Computed values

When RhCl(PF3)2 adsorbed on Rh(111) precovered with 15.9 Zn per nm² (1.57 nm² cell) is calculated with rev-vdW-DF2 (remark: it may split as it lands), the shortest Rh–Zn bond length between adsorbate and surface is 2.53 Å, the shortest Cl–Zn bond length between adsorbate and surface is 2.32 Å, the r(Rh–Cl) within the adsorbate is 2.60 Å, the r(Rh–P) within the adsorbate is 2.19 Å and the longest fluorine-phosphorus bond length in the adsorbate is 1.60 Å.